{"formula": "Cu2MgSiTe4", "sg": "I-42m", "case": "neutral Te vacancy (VTe), Te-rich chemical potentials", "xc": "r²SCAN+rVV10", "E_form [eV]": 2.6}
{"formula": "ZrTiN2", "sg": "R-3m", "xc": "PBEsol", "ΔEf [eV per atom]": -1.9}
{"formula": "Cu2MgSiSeS3", "sg": "Cm", "case": "(001)-oriented surface", "xc": "HSE06, as a correction to r²SCAN+rVV10", "ionization energy of the lowest-energy surface (HSE06) [eV]": 5.55, "E_vac − EC (HSE06) [eV]": 2.82}
{"formula": "CuIn3Sb2Te2", "sg": "P-4m2", "xc": "r²SCAN", "electronic dielectric permittivity εel (r2SCAN meta-GGA)": 14.88}
{"formula": "Fe2TiO5", "sg": "C2/c", "xc": "r²SCAN", "density [g/cm3]": 4.80, "E_compound − E_competing phases [meV atom⁻¹]": 35, "cohesive energy (E_coh) [eV per atom]": 5.79, "observed": "density = 4.81 g/cm³ (monoclinic, V3O5 type, single crystal, directly measured density, not X-ray)"}
{"formula": "MnGa2", "sg": "P4/mmm", "xc": "r²SCAN", "maximum atomic magnetic moment μ_max [μ_B]": 2.54, "saturation magnetisation μ_0M_s [T]": 0.00, "Fermi-level spin polarization magnitude [%]": 0.00, "FM stabilisation energy against the most favourable competing order [meV per magnetic atom]": -30}
{"formula": "Pb2CdTeO6", "sg": "P2_1/c", "xc": "HSE06", "atomic volume [Å³/atom]": 14}
{"formula": "ZrGe11N16", "sg": "Pm", "xc": "r²SCANh", "atomic volume [Å³/atom]": 13}
{"formula": "KSnO2", "sg": "P-1", "xc": "HSE06", "calculated E_gap [eV]": 3.6}
{"formula": "AuAsSe", "sg": "Pnma", "xc": "r²SCAN+rVV10", "magnetic moment [μ_B/atom]": 0.0}
{"formula": "SrCu3Ga2", "sg": "Cmcm", "case": "(110) surface", "xc": "r²SCAN", "remark": "on the Cu side of (110), N next to Cu and Sr, H to Cu", "kinetic barrier to dissociation of surface-bound NH3 with the r2SCAN meta-GGA [eV]": 1.06, "energy barrier for dissociating gaseous NH3 on the surface (r²SCAN) [eV]": 0.26, "r2SCAN dissociative adsorption energy of NH3 (adjacent fragments) [eV]": -1.17, "transition-state (TS) energy for NH3 splitting at the r2SCAN level [eV]": 0.26}
{"formula": "Bi4Ta2O11", "sg": "P-1", "xc": "r²SCAN, of the electrons alone, at long wavelengths", "double refraction": 0.085, "refractive index": 2.380}
{"formula": "Sr2GaTaO6", "sg": "I4/m", "xc": "HSE06 (on a learned potential's structures, which DFT didn't relax again where its forces were small, with any size correction from that potential's own relaxations, and in HSE06's lattice)", "3D migration barrier of interstitial H (HSE06) [eV]": 0.695}
{"formula": "Sc3CuSi2", "sg": "Pnma", "case": "(101) surface", "xc": "r²SCAN+rVV10", "surface energy γ [J m⁻²]": 1.6}
{"formula": "Cu2Ga2TeSe3", "sg": "C2", "xc": "r²SCAN+rVV10", "atomic volume [Å³/atom]": 23}
{"formula": "Cu2CdGeTe4", "sg": "Pmn21", "case": "(010) surface", "xc": "r²SCAN", "CH4 adsorption energy ΔE_ads in the molecular state from r2SCAN [eV]": -0.07}
{"formula": "AgTiO(PO4)", "sg": "Pna2_1", "xc": "HSE06", "atomic volume [Å³/atom]": 13}
{"formula": "BaAu2SnS4", "sg": "C2221", "xc": "an optimally tuned hybrid with spin-orbit coupling", "calculated E_gap [eV]": 1.7}
{"formula": "AlTi7N8", "sg": "Fm-3m", "xc": "r²SCAN", "magnetic moment [μ_B/atom]": 0.0}
{"formula": "La5Cu6", "sg": "Cmmm", "case": "(001)-oriented surface, slab: large", "xc": "RPBE", "E_ads(S) from RPBE [eV]": -3.17}
{"formula": "Y4Ge3", "sg": "I-43d", "xc": "PBEsol", "bulk elastic modulus [GPa]": 73}
{"formula": "UTaC2", "sg": "I4_1/amd", "xc": "r²SCAN+rVV10", "bulk elastic modulus [GPa]": 270}
{"formula": "GaAlSb2", "sg": "P-4m2", "case": "neutral Al vacancy (VAl), Al-rich chemical potentials", "xc": "r²SCAN", "E_form [eV]": 2.9}
{"formula": "CuTi2O5", "sg": "C2/c", "xc": "r²SCAN+U", "ΔEf [eV per atom]": -2.6}